| Formula | System | Method | Remark | Result |
|---|---|---|---|---|
| process Br2 + In(OH)2(AsH2)(H2O) → AsH2Br + InBr(OH)2(H2O) in the aqueous phase | 1 molar in pure water, molecules treated as undissociated, explicit solvent omitted | r2SCAN-D4/SMD//B3LYP-D4 | checked against only a few measurements | ΔG of reaction (25 °C) -205.0 kJ/mol |
| the gas-phase dissociative ionization e⁻ + Ph → C6H4 (SMILES c1ccccc#1) + H⁺ + 2 e⁻ | parent molecule: phenyl radical | ωB97M-V//ωB97X-D3(BJ) | not checked against measurements | 0 K thermochemical limit for the reaction 17.08 eV |
| zb-GaN:Li,Nb with Li on 12.5% and Nb on 12.5% of cation sites | no applied stress, one SQS realization with cell contents Ga36Li6Nb6N48 | HSE06 on r2SCAN+rVV10 geometries | not checked against measurements | total energy difference with respect to the wurtzite phase -45.0 meV per formula unit |
| C2H4* dissociation to CH2CH* + H* at the (111) surface of iridium | - | RPBE//rev-vdW-DF2 | not checked against measurements | reaction energy for separately adsorbed reactants and products -0.06 eV |
| sixth transition state in the aqueous cleavage of the Si-N bond of Si(NH2)3-NHSiH3 (a cluster model of silicon nitride) by acid hydrolysis with H3O⁺ | 3 further explicit waters, etchant at 1 mol/L, associative path; at this point: H transfer | ωB97M-V/SMD//B3LYP-D4 | - | Si-N Wiberg bond order (bond to the leaving group) 0.42; charge of the central Si in Knizia's intrinsic atomic orbital scheme 1.74 e; charge of the departing N atom in the intrinsic atomic orbital basis -0.92 e |
| CH2NCH* + O* → CH2NC* + OH* step on the (111) surface of Cu | - | harmonic transition-state theory on optB88-vdW//rev-vdW-DF2 | the same calculation in rev-vdW-DF2 missed its lab check on barriers | log10 of the forward rate coefficient in s⁻¹ per surface site at 200 °C, for unit coverages of the reactants 8.3; log10 of the forward rate coefficient in s⁻¹ per surface site at 300 °C, for unit coverages of the reactants 9.2; log10 of the forward rate coefficient in s⁻¹ per surface site at 400 °C, for unit coverages of the reactants 9.9; log10 k_b (s⁻¹ per site, unit coverages) at 300 °C 3.2 |
| bare Pt(111) slab | reaction butanal → C4H7O* + H* (by C-H scission), lateral cell area: 1.07 nm² | r2SCAN+rVV10 | this method missed its lab check on barriers; its electronic state is in doubt | activation barrier from the adsorbed state 0.12 eV; ΔE‡ relative to the separated reactants -0.83 eV |
| NF3 adsorbed on bare rutile TiO2(110) | coverage 0.87 per nm², intact | r2SCAN+rVV10 | - | deformation energy of the surface 0.03 eV; E(adsorbate in adsorbed geometry) − E(relaxed free adsorbate) 0.02 eV; interaction energy between the deformed adsorbate and the deformed surface -0.55 eV; nonlocal correlation contribution to the adsorption energy (dispersion) -0.23 eV; ΔE_ZPE on adsorption 0.04 eV; highest harmonic wavenumber of the adsorbate 1078 cm⁻¹ |
| amorphous In-Ga-O with In:Ga = 1:1 | Ga atom (bonded to 4 O at 1.83 to 1.86 Å), pristine structure from quench run 1 | HSE06 on r2SCAN geometries | such values missed their lab check; a learned potential made the glass; the sign means little, as η is near 1 | ⁷¹Ga quadrupole coupling constant (C_Q) -18.1 MHz |
| a-SiO2 slab with 4.1 surface OH per nm² | reaction O-H* + Ru(EtCp)2 → O-Ru(EtCp)* + EtCpH (Ru(EtCp)2 = bis(ethylcyclopentadienyl)ruthenium) at a full inhibitor layer of CF3COOH (bound by CF3COOH + OH* → C2O2F3* + H2O; 3.4 per nm²), A = 1.45 nm², P = 10 Pa | transition-state theory on r2SCAN+rVV10 | not checked against measurements; a higher saddle may lie on the way; crowded by its periodic images; from a constrained structure, not a true saddle; one patch of a glass that a learned potential made; the slab has a lower form; with estimated vibrations | log₁₀ of the Arrhenius prefactor for the surface reaction starting from the adsorbed state, in s⁻¹, at 250 °C 11.1; base-10 logarithm of the unimolecular rate constant from the adsorbed state in s⁻¹ at 250 °C -21.3 |
| amorphous Si3N4 with 4.3 NH2 and 4.3 NH per nm² | tetrakis(dimethylamido)hafnium adsorbed on a full inhibitor layer of 2,2,6,6-tetramethyl-3,5-heptanedione (enol) (bound by Hthd + NH2* → C11H19O2* + NH3; 1.7 per nm²), less one molecule per cell,, 1.16 nm² cell | transition-state theory on r2SCAN+rVV10 | not checked against measurements; one patch of a glass that a learned potential made; the reference layer relaxed to a lower form; the slab has a lower form; with estimated vibrations | k_B T² d ln k_des/dT for molecular desorption at 250 °C 0.94 eV; log10 of the pre-exponential for desorption of the adsorbed molecule without reaction, in s⁻¹, at 250 °C 19.1; log10 k_des (k_des in s⁻¹) for desorption of the intact molecule at 150 °C 7.9; log10 k_des (k_des in s⁻¹) for desorption of the intact molecule at 250 °C 10.1; log10 k_des (k_des in s⁻¹) for desorption of the intact molecule at 350 °C 11.5 |
| aqueous acid–base equilibrium [MoO2(C6H7O7)(OH)] ⇌ H⁺ + [MoO2(C6H6O7)(OH)]⁻ | ligand, in any protonation state: citrate | ωB97M-V/C-PCM//B3LYP-D4 with no outer waters and a literature proton hydration energy | the same calculation in ωB97M-V/SMD missed its lab check | negative base-10 logarithm of the acid dissociation constant at 25 °C -5.2 |